germanium-I, Sb on a lattice site paired with a lattice vacancy, at the measured lattice, charge -2, spin 1/2, about Cs symmetry, nucleus: Ge with 4 Ge at 2.45 to 2.46 Å, 4.3 Å from the atom with the most spin, mean of 2 alike; HSE06 (remark: probably depends on the cell's size; the isotropic part lacks core polarization); principal ⁷³Ge hyperfine value (smallest in size) -2.86 MHz; principal ⁷³Ge hyperfine value (middle in size) -2.92 MHz; principal ⁷³Ge hyperfine value (largest in size) -6.11 MHz